crystal	symmetry	theory	remark	formation energy [eV per atom]
MgZn2O3	P3m1, trigonal	DFT (r2SCAN)	-	-2.1
In2Al5P4As3	R3m, rhombohedral	TPSS	doubtful: it includes the strain energy of another functional's geometry	-0.4
KCaNb2O6	Cmmm, orthorhombic	DFT (r2SCAN)	-	-3.0
Zn2GaBiO6	R3, rhombohedral	DFT (r2SCAN)	-	-1.5
Hf2TaPtSi4	Pmm2, orthorhombic	hybrid DFT (HSE06)	doubtful: it includes the strain energy of another functional's geometry	-0.4
Co3Ru2	P4/mmm, tetragonal	DFT (r2SCAN)	-	0.2
SrPbIn2Al2Te8	P422, tetragonal	WC	doubtful: it includes the strain energy of another functional's geometry	-0.6
LiTiPb2O6	R3, rhombohedral	hybrid DFT (HSE06)	doubtful: it includes the strain energy of another functional's geometry	-1.7
BaTaAs2	P63/mmc	vdW-DF2	-	-0.6
Ca7In3O2	Cmmm, orthorhombic	DFT (r2SCAN)	-	-1.4
Ru3RhNiAl5	P4mm	DFT (PBEsol)	-	-0.8
Sc5Ag4Al	P4/mmm, tetragonal	TM	doubtful: it includes the strain energy of another functional's geometry	-0.3
TiMn4Mo5	P4/mmm, tetragonal	PET-OMat-S (machine-learned potential)	-	0.1
GdPdGe	P-62m	MACE-MPA-0 (machine-learned potential)	-	-0.9
Cr3Au5	Cmmm	PET-OMat-S (machine-learned potential)	not the ground state	0.1
LuCo	Pm-3m	DFT (PBEsol)	-	-0.2